Crystal  Case  Method  Remark  lg(k_des/s⁻¹) for gaseous product desorption, T = 250 °C  Base-10 logarithm of the reactive sticking coefficient, 250 °C
amorphous SiO2 with 4.1 OH per 100 Å² of surface  reaction O-H* + RuCp2 → O-Ru(C5H5)* + CpH (RuCp2 = bis(cyclopentadienyl)ruthenium) at a full inhibitor layer of acetic acid (bound by AcOH + OH* → C2H3O2* + H2O; 3.4 per nm²), less one molecule per cell,, 1.45 nm² supercell, gas pressure 10 Pa  transition-state theory on r2SCAN+rVV10  not checked against measurements; one patch of a glass that a learned potential made; the slab has a lower form; with estimated vibrations  6.5  -21.4